Simulation summary

According to MS1, the (100) surface of NbPd (C2/m) (4.5 Å film) (remark: doubtful: it includes the strain energy of another functional's geometry) has a γ_surf of 1.87 J m⁻².